Calculated properties

We ran SG4 on CuInNiSn2 [P3m1, trigonal] and found that its calculated E_gap is 0.0 eV.

When CrGa2MgRh4 [P4/mmm, tetragonal] is calculated with DFT (LDA), the calculated E_gap is 0.0 eV.

We ran PBE0 on Al2As2In3Sb3 [Cm, monoclinic] (at a pressure of 1 GPa) and found that its calculated E_gap is 1.5 eV.

When InGaAlN3 [P-4m2] (Pmm2 order with 40% unlike pairs) is calculated with DFT-r2SCAN (remark: doubtful: a label or description may not fit the structure that was computed), the calculated E_gap is 1.5 eV.

When Ti2ZrRuN4 [P-6m2] is calculated with DFT-HSE06, the calculated E_gap is 0.0 eV.

When TaNb2Mo8 [C2/m] (+2% biaxial strain in the (001) plane) is calculated with r2SCAN+SOC, the calculated E_gap is 0.0 eV.

When HgPbSeTe [R3m, rhombohedral] is calculated with DFT-PBEsol (remark: doubtful: the gap is so narrow that the bands may be crossed or inverted), the calculated E_gap is 0.1 eV.

We ran DFT-PBEsol on Ca2Pt2GaSn3 [Cm] (at 1.5 GPa) and found that its calculated E_gap is 0.0 eV.